Calculated properties

4H-silicon carbide in P63mc, hexagonal, As(Si)-V(C) pair, on the hexagonal C and hexagonal Si sites, net moment 0 μB at charge +1 and 1 μB at charge 0; HSE06 + one-dimensional multiphonon theory (remark: the carrier changes its orbital on the way; other routes probably dominate; such values missed their lab check badly, and real capture can be far faster); direct MPE hole capture cross section at 300 K (initial charge 0) 5e-24 cm²; direct MPE hole capture cross section at 150 K (initial charge 0) 1.9e-24 cm²; direct MPE hole capture cross section at 450 K (initial charge 0) 1.7e-23 cm²; hole capture coefficient Cp at 300 K by direct multiphonon capture, initial charge state 0 4.5e-17 cm³/s; Ea of the hole-capture cross-section σp(T) around 300 K (initial charge state q = 0) 0.06 eV
monoclinic HfO2 in P21/c, interstitial Ir, net spin 1 μB at charge +4 and 0 μB at charge +3; r2SCAN + one-dimensional multiphonon theory with HSE06 coupling (remark: an unsure charge correction; the host also self-traps holes; the repulsion is overstated; such values missed their lab check badly, and real capture can be far faster); direct MPE hole capture cross section at 300 K (initial charge +3) 2.2e-23 cm²